monoclinic ZrO2 in P21/c, Ti on Zr's site next to Y on Zr's site, in its lowest form at each charge; DD-r2SCAN (remark: the pair may not be bound; the supercell may bias an open shell's anisotropy; not checked against measurements); lowest principal value of the elastic dipole (positive if it expands the crystal) (charge -2, Fermi level at the valence band top): 3.3 eV; middle principal value of the elastic dipole (positive if it expands the crystal) (charge -2, Fermi level at the valence band top): 4.3 eV; highest principal value of the elastic dipole (positive if it expands the crystal) (charge -2, Fermi level at the valence band top): 13.6 eV